{"formula": "rutile polymorph of TiO2", "case": "(101) film retaining 25% of the pseudomorphic strain on SnO2, P1 structure", "xc": "HSE06 on r²SCAN+rVV10 geometries", "remark": "not checked against measurements; its symmetry isn't settled", "calculated band gap [eV]": 3.4}
{"formula": "amorphous Si3N4, surface groups: 4.3 NH2/nm² + 4.3 NH/nm²", "case": "reaction [C2H3O2]* + HfCp(OMe)3 → OMe* + [C2H3O2]Hf(C5H5)(OMe)2 (HfCp(OMe)3 = (cyclopentadienyl)trimethoxohafnium) at a full inhibitor layer of acetic acid (bound by AcOH + NH2* → C2H3O2* + NH3; 4.3 per nm²), 1.16 nm² periodic slab, gas held at 10 Pa", "xc": "transition-state theory on HSE06-D3(BJ)//r²SCAN+rVV10", "remark": "not checked against measurements; a higher saddle may lie on the way; from a constrained structure, not a true saddle; its edge-sharing tetrahedra may be unusually reactive; one patch of a glass that a learned potential made; the slab has a lower form; with estimated vibrations", "log10 of the rate constant of the reaction from the adsorbed state in s⁻¹ (250 °C)": -1.1}
{"formula": "wurtzite GaN doped with Ti (12.5% of cation sites), charge-compensated by cation vacancies (4.17% of cation sites)", "case": "unstressed, one Ga40Ti6N48 SQS, +P to −P along the lowest unconstrained path located, 48 f.u. switched", "xc": "HSE06 on r²SCAN+rVV10 geometries", "calculated band gap (at the transition state) [eV]": 2.7}
{"formula": "SiO2 (amorphous, surface OH: 4.1 nm⁻²)", "case": "band of the O-H stretch of hydrogen-bonded OH bonded to Si (the higher in wavenumber of 2 such; 2 modes per cell) at the reacting site after the step O-H* + SiMe3Cl → O-SiMe3* + HCl, A_cell = 1.5 nm²", "xc": "PBEsol", "remark": "such values missed their lab check in r2SCAN+rVV10; one small patch, and a learned potential made the glass; the product may have lower forms", "harmonic wavenumber (intensity-weighted mean) [cm-1]": 3354}
{"formula": "the reaction 6 AlH3(N(CH3)3)(g) + Ru(CO)4(g) → RuAl6(s) + 6 N(CH3)3(g) + 4 CO(g) + 9 H2(g)", "xc": "optB88-vdW//rev-vdW-DF2", "remark": "this method missed its lab check, putting depositions too far uphill", "electronic reaction energy [eV]": 0.97, "reaction free energy with each gas at 1 bar (200 °C) [eV]": -6.55, "reaction free energy with each gas at 1 bar (300 °C) [eV]": -7.99, "reaction free energy with each gas at 1 bar (400 °C) [eV]": -9.45}
{"formula": "a-InGaZnO (In:Ga:Zn = 1:3:2)", "case": "Zn atom (bonded to 4 O and 1 H; to 5 O without the defect; 2.11 Å from the defect) at an O vacancy holding two H (charge 0; as two H on metals; the missing O was bonded to 1 Ga and 3 Zn; nearest metals Ga at 1.8 Å, Zn at 2.0 Å, Zn at 2.2 Å, Zn at 2.2 Å and Ga at 3.0 Å)", "xc": "r2SCAN", "remark": "such values missed their lab check; a learned potential made the glass", "quadrupole coupling C_Q of ⁶⁷Zn [MHz]": -32.9, "field-gradient asymmetry η": 0.78}
{"formula": "a-InGaZnO4", "case": "O atom (bonded to 2 In, 1 Ga and 1 Zn; 3.89 Å from the defect) at an O vacancy (charge 0; the missing O was bonded to 1 In and 3 Zn; nearest metals In at 1.6 Å, Zn at 1.8 Å, Zn at 2.2 Å, Zn at 2.6 Å and In at 3.2 Å)", "xc": "HSE06 on r²SCAN geometries", "remark": "such values missed their lab check; a learned potential made the glass", "quadrupole coupling C_Q of ¹⁷O [MHz]": 1.77}
{"formula": "a free-standing (-111) film of 5 cation layers cut from monoclinic (P21/c) Hf0.5Zr0.5O2", "case": "Hf and Zr in alternate planes, in-plane lattice relaxed, with areas as cut, bare", "xc": "one-shot HSE06 on r²SCAN+rVV10 orbitals and geometries", "remark": "not checked against measurements", "surface energy (mean of both faces) [J/m2]": 1.1, "energy relative to the bulk monoclinic (P21/c) phase [meV per cation]": 289.6}
{"formula": "4H-SiC", "case": "tin replacing carbon, 4H, hexagonal carbon site, +1 charge state with 1 unpaired electron, defect density 1e20 cm⁻³, electron-phonon scattering neglected, isotropic average", "xc": "HSE06 (partly with r²SCAN force constants) + T-matrix and Boltzmann transport", "remark": "the same calculation in r2SCAN missed its lab check on dopants that give free carriers; the defect's scattering is probably a little low; leaves out scattering by the defect's spin or reorientation; rough, as its electronic state depends on the k-points", "lattice thermal conductivity at 300 K (with only the defect's force-constant change) [W/(m K)]": 171}
{"formula": "HfCp(NMe2)3 adsorbed on bare TiN(100)", "case": "adsorbed without dissociation, 0.86/nm²", "xc": "r²SCAN+rVV10", "net Bader charge on the adsorbate [e]": -0.28, "work function change on adsorption [eV]": -0.34}
{"formula": "monoclinic Hf0.5Zr0.5O2 (P21/c) alloyed with Al and Ta at 6.25% and 6.25% of the metal sites, respectively", "case": "film constrained in plane to the (001) net of the polar phase, biaxially strained by -2%, own lowest-energy orientation, alloy modeled by one Hf14Zr14Al2Ta2O64 SQS", "xc": "PBEsol", "remark": "not checked against measurements", "mean static permittivity (at fixed strain)": 19.1, "static permittivity normal to the film (at fixed strain, with its long axis along the film's normal and its twofold axis in the film's plane)": 16.2, "mean optical permittivity": 5.16, "lowest principal static permittivity (at fixed strain)": 15.9, "middle principal static permittivity (at fixed strain)": 20.5, "highest principal static permittivity (at fixed strain)": 20.9}
{"formula": "the gas-phase dissociative ionization e⁻ + Si(OMe)3(OtBu) → Si(OMe)2(OtBu) + OCH3⁺ (rearranged) + 2 e⁻", "xc": "r²SCAN-D4//ωB97X-D3(BJ)", "remark": "not checked against measurements", "thermochemical threshold energy at 0 K [eV]": 12.41}